First-principles data

crystal	space group	system	theory	remark	result
FeCo3	-	(001) film, about 8 Å thick ({111} on the underlying cubic axes), with Cu for the outermost Fe	vdW-DF-cx	-	work function 4.90 eV
LaYI6	R3	-	PBE+D3(BJ)	-	static dielectric constant 7.5
YNb5VSn6	Cmm2	-	DFT (r2SCAN)	-	mean distance from V to its 10 nearest neighbours 2.882 Å
Cu1 O4 Sn3	Pmm2, No. 25	-	MACE-MPA-0 (machine-learned potential)	doubtful: it includes the strain energy of another functional's geometry	formation energy -1.19 eV per atom